At the HSE level, Ag on Si's site next to interstitial H in diamond cubic Si (space group Fd-3m) (charge -1, spin 1/2, about Cs symmetry, nucleus: Si with 4 Si at 2.36 to 2.37 Å, 3.84 Å from the atom with the most spin, mean of 2 alike) (remark: not fully relaxed; the isotropic part lacks core polarization) shows a ²⁹Si a$_{iso}$ of -28.7 MHz and an anisotropic ²⁹Si hyperfine constant b (A∥ = a + 2b) of -4.19 MHz. According to r2SCAN on HSE06 geometries, a vacancy of Si next to interstitial H in 4H-SiC (space group P63mc) (4H polytype, charge 0, spin 3/2, on the hexagonal site of Si, about C3v symmetry, nucleus: Si with 4 C at 1.88 to 1.89 Å, 4.61 Å from the atom with the most spin, mean of 3 alike) (remark: a state with opposed spins is lower; not HSE06's ground state; the isotropic part lacks core polarization) has a ²⁹Si a$_{iso}$ of -2.09 MHz and an anisotropic ²⁹Si hyperfine constant b (A∥ = a + 2b) of -0.49 MHz.